Simulation summary

According to r2SCAN meta-GGA, InBiBa2O6 (#201) has a mean electron mass of 0.27 m_e.

According to r2SCAN meta-GGA, cesium perchlorate (#62) has a mean electron mass of 0.56 m_e.

According to r²SCAN+rVV10, HgH2SeBr2 (Cmc21) has a mean electron mass of 0.39 m_e.

According to r2SCAN meta-GGA, CuBaAsS3 (#55) has a mean electron mass of 0.69 m_e.

At the r2SCAN meta-GGA level, NbUKO6 (#62) shows a mean electron mass of 21.00 m_e.

At the r²SCAN+rVV10 level, PbS2O3 (#61) shows a mean electron mass of 1.40 m_e.

According to r²SCAN+U, MnCuLa2O6 (#12) has a mean electron mass of 0.97 m_e.

According to r2SCAN meta-GGA, CdLi2GeF8 (#65) has a mean electron mass of 0.64 m_e.

According to r2SCAN meta-GGA, Yb2CuS2O14Te2 (#2) has a mean electron mass of 40.00 m_e.

According to r²SCAN+rVV10, In2Hg3S6 (#146) has a mean electron mass of 0.15 m_e.

According to r²SCAN+rVV10, C10H8CoN8O2 (#2) has a mean electron mass of 3.80 m_e.

According to r²SCAN+rVV10, TlDyCdCl6 (P-31c) has a mean electron mass of 0.77 m_e.

At the r²SCAN+rVV10 level, ThAg2RbCl8 (#2) shows a mean electron mass of 2.30 m_e.

At the r²SCAN+rVV10 level, CdSrAsI (#166) shows a mean electron mass of 0.17 m_e.

At the r²SCAN+rVV10 level, NaNpI4 (C2/m) shows a mean electron mass of 12.00 m_e.

According to r2SCAN meta-GGA, WMgLaNaO6 (#12) has a mean electron mass of 1.70 m_e.

According to r2SCAN meta-GGA, Rb2Fr3IO6 (#12) has a mean electron mass of 0.35 m_e.

According to r²SCAN+U, iron metagermanate (#15) has a mean electron mass of 0.38 m_e.

At the r2SCAN meta-GGA level, Nb2Na2SeS3 (#156) shows a mean electron mass of 0.65 m_e.

According to r²SCAN+rVV10, C2H4N2O2 (P21/c) has a mean electron mass of 2.30 m_e.

According to r²SCAN+rVV10, ordered Mg0.25Hg0.75Te (#121) has a mean electron mass of 0.05 m_e.

According to r2SCAN meta-GGA, Rb3VO(CO3)(O2)2 (Cm) has a mean electron mass of 13.00 m_e.

According to r²SCAN+rVV10, K2LiScP2 (Ibam) has a mean electron mass of 1.80 m_e.

According to r2SCAN meta-GGA, K3Bi2(PO4)3 (C2/c) has a mean electron mass of 1.40 m_e.

At the r²SCAN+rVV10 level, CuC10O2N2H8S2 (#2) shows a mean electron mass of 11.00 m_e.

At the r²SCAN+rVV10 level, C3H3O3N3 (#15) shows a mean electron mass of 3.60 m_e.

At the r2SCAN meta-GGA level, AlNaGe2O6 (#15) shows a mean electron mass of 0.43 m_e.

At the r²SCAN+rVV10 level, C10H14N8O2 (#2) shows a mean electron mass of 1.60 m_e.

According to r2SCAN meta-GGA, Pd3Nb2S8 (#55) has a mean electron mass of 0.88 m_e.

According to r²SCAN+rVV10, C12H11ClN4O4 (#2) has a mean electron mass of 5.00 m_e.

According to r²SCAN+rVV10, ZrAgRbBr6 (#163) has a mean electron mass of 3.20 m_e.

According to r²SCAN+rVV10, MgCaGeCl6 (#102) has a mean electron mass of 0.75 m_e.